DFT results

RuPdAs (F-43m) by r2SCAN => electronic DOS in a window of about ±0.4 eV centered on the Fermi energy 0.521 states/eV per atom, polycrystalline shear modulus in the Voigt-Reuss-Hill approximation 69.31 GPa, Young's modulus (Voigt–Reuss–Hill average) 185.6 GPa, C11 327.8 GPa, C12 123.8 GPa, C44 53.28 GPa
AgCuAu2Sn2 (Cmme, No. 67) by PBEsol => Debye temperature from elastic wave velocities 199.0 K
BaCuBiSe3 (P21/m, No. 11), (010) facet, slab thickness = 8.3 Å by N12 => calculated minimum direct band gap 1.212 eV
Ti6ZnTe2 (P-62m, No. 189), (10-10) facet, slab thickness = 12.2 Å by PBEsol => electronic DOS in a window of about ±0.2 eV centered on the Fermi energy 1.359 states/eV per atom
Sr2FeTaO6 (Fm-3m, No. 225), neutral H(i) defect, 30-site supercell by r2SCAN (remark: not the ground state) => calculated gap between the highest occupied and lowest unoccupied levels 0.000 eV
TiSnPtS6 (R3, No. 146), atomically thin sheet, 3-layer by HSEsol (remark: doubtful: the cells may differ in a second way, such as a distortion that only some of them made, so their differences needn't come from the stated change) => EA 5.4 eV
Mg3IrZn8 (P3m1), neutral Zn-on-Mg antisite (next to 1 Ir, 3 Mg and 12 Zn), 36-atom cell, from the pure elements by HSE06 (remark: doubtful: it includes the strain energy of another functional's geometry) => E_form 0.6 eV
CaBiO3 (R-3, No. 148) by PBEsol => C44 55.55 GPa, isotropic Poisson ratio (VRH) 0.292, longitudinal wave speed c_L in a polycrystal 5.279 km/s, transverse sound velocity v_t of the polycrystalline aggregate 2.861 km/s, Debye temperature from elastic wave velocities 385.3 K
YV2Pd9 (P4/mmm, No. 123), neutral Y(V) defect, 24-site supercell by PBEsol (remark: doubtful: the cell, or its vacuum, may be too small for this result) => avg. 1NN radial relaxation around the defect (+ outward, − inward) 0.069 Å
KMg2Cd2As3 (R-3m, No. 166), (11-20) facet, slab thickness = 8.8 Å by HSE06 => IP 4.8 eV
Ba2NCl (R-3m, No. 166) by B3PW91 => calculated largest energy gap near the Fermi level 2.376 eV, calculated gap between the highest occupied and lowest unoccupied levels 2.376 eV
NiBiO4 (I41md), (110) surface, 4.7 Å film by r2SCAN => ⟨d_NN⟩ 1.894 Å, slab thickness d between the centres of the outermost atoms 4.202 Å, shortest interatomic distance d_min 1.818 Å
Ge4Si5C3 (P3m1), neutral Si vacancy (site 2 of 5), 48-atom cell by r2SCAN => avg. 1NN radial relaxation around the defect (+ outward, − inward) 0.329 Å, largest displacement of a host atom 0.333 Å
NaGaTe2 (I-42d), Bi substituting for Te, 1 in 16 by HSE06 => calculated gap between the highest occupied and lowest unoccupied levels 1.084 eV, cell spin magnetic moment 1 Bohr magnetons, maximum atom-resolved spin moment 0.390 Bohr magnetons
IrAl2O6 (P42/mnm, No. 136), neutral Va(O) defect (site 2 of 2), 36-site supercell, all Δμ = 0 relative to the elemental phases by PBEsol => E_form 2.7 eV
RuNi4Al5 (P4/mmm, No. 123), (110) facet, slab thickness = 4.1 Å by GAM => workfunction 4.6 eV